First-principles data

## MnFe3Sn4 [R3, rhombohedral]
PET-OMat-S (machine-learned potential) results
stiffness matrix element C44: 41.63 GPa
VRH Poisson's ratio: 0.376
isotropic aggregate VP: 4.151 km s⁻¹
vt (polycrystal): 1.853 km s⁻¹
θD from the mean sound velocity: 243.3 K

## In3PAs2 [I-4m2, tetragonal]
GFN1-xTB (tight binding) results
stiffness matrix element C44: 21.38 GPa
VRH Poisson's ratio: 0.367
Vickers hardness (empirical model): 2.527 GPa
isotropic aggregate VP: 3.883 km s⁻¹
vt (polycrystal): 1.780 km s⁻¹
θD from the mean sound velocity: 197.8 K

## YPd5Al4 [P4/mmm, tetragonal], fixed ScPd5Al4 cell
DFT-PBEsol results
stiffness matrix element C44: 79.67 GPa
VRH Poisson's ratio: 0.359
isotropic aggregate VP: 5.497 km s⁻¹
vt (polycrystal): 2.576 km s⁻¹
θD from the mean sound velocity: 352.2 K

## TlNiAlF6 [P312]
DFT (r2SCAN) results
stiffness matrix element C44: 14.32 GPa
largest atomic spin magnetic moment: 1.757 Bohr magnetons
VRH Poisson's ratio: 0.335
isotropic aggregate VP: 3.872 km s⁻¹
vt (polycrystal): 1.930 km s⁻¹
θD from the mean sound velocity: 260.0 K

## HfPdPb [F-43m, cubic]
DFT (r2SCAN) results
stiffness matrix element C44: 61.80 GPa
VRH Poisson's ratio: 0.311
isotropic aggregate VP: 3.965 km s⁻¹
vt (polycrystal): 2.076 km s⁻¹
θD from the mean sound velocity: 247.0 K

## NiCu6Al [P4/mmm]
MACE-MPA-0 (machine-learned potential) results
stiffness matrix element C44: 93.27 GPa
VRH Poisson's ratio: 0.324
isotropic aggregate VP: 5.078 km s⁻¹
vt (polycrystal): 2.594 km s⁻¹
θD from the mean sound velocity: 377.4 K

## MgCd3SeTe3 [P3m1, trigonal]
PET-OMat-S (machine-learned potential) results
stiffness matrix element C44: 11.39 GPa
VRH Poisson's ratio: 0.339
isotropic aggregate VP: 3.278 km s⁻¹
vt (polycrystal): 1.617 km s⁻¹
θD from the mean sound velocity: 166.5 K

## Cs2VBr4I2 [I4/mmm, tetragonal]
SevenNet-l3i5 (machine-learned potential) results
stiffness matrix element C44: 3.38 GPa
VRH Poisson's ratio: 0.309
isotropic aggregate VP: 1.601 km s⁻¹
vt (polycrystal): 0.842 km s⁻¹
θD from the mean sound velocity: 82.25 K

## TaCo2Ga [P4/mmm, tetragonal]
PET-OMat-S (machine-learned potential) results
stiffness matrix element C44: 84.67 GPa
VRH Poisson's ratio: 0.342
isotropic aggregate VP: 4.821 km s⁻¹
vt (polycrystal): 2.364 km s⁻¹
θD from the mean sound velocity: 333.1 K

## ThOI2 [R3m, rhombohedral]
SevenNet-l3i5+D3(BJ) (machine-learned potential) results
stiffness matrix element C44: 6.25 GPa
VRH Poisson's ratio: 0.332

## ZnMg5Se4Te2 [P3m1, trigonal]
PET-OMat-S (machine-learned potential) results
stiffness matrix element C44: 12.42 GPa
VRH Poisson's ratio: 0.341
isotropic aggregate VP: 4.059 km s⁻¹
vt (polycrystal): 1.992 km s⁻¹
θD from the mean sound velocity: 217.4 K

## Zr3MoC4 [I4/mmm, tetragonal]
PET-OMAD-S (machine-learned potential) results
stiffness matrix element C44: 123.5 GPa
VRH Poisson's ratio: 0.235
isotropic aggregate VP: 7.826 km s⁻¹
vt (polycrystal): 4.607 km s⁻¹
θD from the mean sound velocity: 665.0 K

## YIr2P2 [P4/nmm]
SevenNet-l3i5 (machine-learned potential) results
stiffness matrix element C44: 49.86 GPa
VRH Poisson's ratio: 0.382
isotropic aggregate VP: 4.741 km s⁻¹
vt (polycrystal): 2.071 km s⁻¹
θD from the mean sound velocity: 274.6 K

## HfTi3Bi2P2 [P3m1, trigonal]
PET-MAD-S 1.6 (machine-learned potential) results
stiffness matrix element C44: 93.56 GPa
VRH Poisson's ratio: 0.246
isotropic aggregate VP: 4.781 km s⁻¹
vt (polycrystal): 2.776 km s⁻¹
θD from the mean sound velocity: 341.9 K

## Pb3Si3C8 [R3m]
MACE-MPA-0 (machine-learned potential) results
remark: doubtful: it relaxed to a cell whose proportions differ from the given one's by over 8%
stiffness matrix element C44: 23.94 GPa
VRH Poisson's ratio: 0.395
isotropic aggregate VP: 5.032 km s⁻¹
vt (polycrystal): 2.093 km s⁻¹
θD from the mean sound velocity: 299.6 K

## TiCo4Cu [F-43m, cubic], fixed TiCo4Pt cell
DFT (r2SCAN) results
remark: doubtful
stiffness matrix element C44: 72.84 GPa
largest atomic spin magnetic moment: 1.814 Bohr magnetons
VRH Poisson's ratio: 0.333
isotropic aggregate VP: 5.469 km s⁻¹
vt (polycrystal): 2.738 km s⁻¹
θD from the mean sound velocity: 395.7 K